compound & case & method & result \\
\hline
gaseous CF3CHO⁺ & doublet, cation of: trifluoroacetaldehyde & ωB97X-D3(BJ) & net charge on each F atom from Hirshfeld population analysis 0.04 e; Hirshfeld charge of the C atom with no attached H 0.34 e; Hirshfeld charge of the CH group 0.48 e; Hirshfeld charge of the oxygen atom 0.07 e; Hirshfeld atomic spin population of each F 0.07; spin population from Hirshfeld analysis on the carbon atom carrying no hydrogen 0.19 \\
gaseous S2F2 & name: disulfur difluoride & ωB97X-D3(BJ) & net charge on each F atom from Hirshfeld population analysis -0.14 e; net charge on each S atom from Hirshfeld population analysis 0.14 e \\
gaseous F2⁺ & doublet, cation of: fluorine & ωB97X-D3(BJ) & net charge on each F atom from Hirshfeld population analysis 0.50 e; Hirshfeld atomic spin population of each F 0.50 \\
gaseous c-C4H2F4⁺ & doublet, rearranged, cation of: 3,3,4,4-tetrafluorocyclobutene & ωB97X-D3(BJ) & net charge on each F atom from Hirshfeld population analysis 0.05 e; Hirshfeld atomic spin population of each F 0.08 \\
gaseous CHF2O⁻ & singlet, anion of: difluoromethoxy radical & ωB97X-D3(BJ) & net charge on each F atom from Hirshfeld population analysis -0.27 e; Hirshfeld charge of the CH group 0.03 e; Hirshfeld charge of the oxygen atom -0.49 e \\
gaseous CF3SH & name: trifluoromethanethiol & ωB97X-D3(BJ) & net charge on each F atom from Hirshfeld population analysis -0.08 e; Hirshfeld charge of the carbon atom 0.19 e; Hirshfeld charge of the SH group 0.06 e \\
gaseous S2F2⁺ & doublet, cation of: disulfur difluoride & ωB97X-D3(BJ) & net charge on each F atom from Hirshfeld population analysis 0.02 e; net charge on each S atom from Hirshfeld population analysis 0.48 e; Hirshfeld atomic spin population of each F 0.08; Hirshfeld atomic spin population of each S 0.42 \\
gaseous CF3OO & name: trifluoromethylperoxyl radical & ωB97X-D3(BJ) & net charge on each F atom from Hirshfeld population analysis -0.06 e; Hirshfeld charge of the carbon atom 0.28 e; lowest Hirshfeld (stockholder) charge at any one oxygen centre -0.06 e; maximum Hirshfeld atomic charge q_max(O) -0.03 e; Hirshfeld atomic spin population of each F 0.00; Hirshfeld spin population ρ_spin(C) 0.01 \\
gaseous CH2FCH2F⁺ & doublet, cation of: 1,2-difluoroethane & ωB97X-D3(BJ) & net charge on each F atom from Hirshfeld population analysis 0.06 e; Hirshfeld charge on each CH₂ group 0.44 e; Hirshfeld atomic spin population of each F 0.14; Hirshfeld spin population of each CH₂ fragment 0.36 \\